Computed values

According to r2SCAN ΔSCF on r2SCAN+rVV10 geometries, a surface Si atom (bonded to 3 Si, and to S of the adsorbate; 0.4 Å below the adsorbate-free surface's top heavy atom; one of 2 alike) beside intact adsorbed SF4 on unpassivated silicon (100) in the p(2×2) tilted-dimer structure (surface coverage 0.85 nm⁻²) (remark: its lab check passed, but had no case like this; at best metastable, as a reacted form is lower) has a Si 2p3/2 core-electron binding energy (CEBE) from the adsorbate-free substrate's vacuum level on a scale anchored to one measured line of 104.22 eV, a ΔE_B(Si 2p3/2) relative to the substrate line of -0.03 eV, a ΔBE_initial(Si 2p3/2) vs. substrate peak of 0.07 eV and a relaxation contribution to the Si 2p3/2 chemical shift with respect to the substrate peak of -0.10 eV.